Computed values

| formula | symmetry | case | theory | result |
|---|---|---|---|---|
| chalcopyrite ZnSnP2 | - | +0.8% uniaxial deformation along [001] | DFT-r2SCAN | strain energy per atom 0.364 meV atom⁻¹; stress along the uniaxial loading direction (positive for tension) 0.646 GPa |
| Mg3TaN3 (magnesium tantalum nitride) | Cmcm, no. 63 | biaxial ε∥ = +1%, (100) plane | DFT-r2SCAN | strain energy per atom 0.952 meV atom⁻¹; mean in-plane stress (negative in compression) 1.139 GPa |
| SiC | Cmmm, no. 65 | biaxial ε∥ = +0.8%, (001) plane | PBEsol+D3(BJ) | strain energy per atom 1.548 meV atom⁻¹; mean in-plane stress (negative in compression) 2.215 GPa |
| GaAl3As3Sb | P3m1, no. 156 | biaxial ε∥ = -1.2%, (0001) plane | GFN1-xTB (tight binding) | strain energy per atom 2.753 meV atom⁻¹; mean in-plane stress (negative in compression) -1.617 GPa |
| ilmenite ZnSnO3 | - | +2.4% uniaxial deformation along [0001] | optB88-vdW | strain energy per atom 3.287 meV atom⁻¹; stress along the uniaxial loading direction (positive for tension) 3.907 GPa |
| BeAl2Te3Se | P1, no. 1 | +3% uniaxial deformation along [100] | DFT-r2SCAN | strain energy per atom 3.449 meV atom⁻¹; stress along the uniaxial loading direction (positive for tension) 1.373 GPa |
| Al6PAs5 | C222, no. 21 | biaxial ε∥ = -0.75%, (001) plane | DFT-r2SCAN | strain energy per atom 0.996 meV atom⁻¹; mean in-plane stress (negative in compression) -0.948 GPa |
| LuSb2O4Cl | P4/mmm, no. 123 | biaxial ε∥ = +0.8%, (100) plane | DFT-PBEsol | strain energy per atom 0.764 meV atom⁻¹; mean in-plane stress (negative in compression) 1.009 GPa |